First-principles data

crystal, symmetry, case, method, remark, result
AsSe2, C2/m, at 4 GPa, HSE06+D3(BJ), -, theoretical smallest valence-to-conduction band gap at the same k-point 1.123 eV
LuMn6Se8, Fm-3m, "uniaxially strained by +2% along [111], zero transverse strain", DFT-r2SCAN, not the ground state, net spin moment 1.93 μB per atom
Pb2HgSe2Cl2, C2/m, on the lattice of Pb2HgS2Cl2, DFT-HSE06, -, theoretical energy gap 2.57 eV
FeGaIn, Pmmm, -, DFT-r2SCAN, -, net spin moment 0.64 μB per atom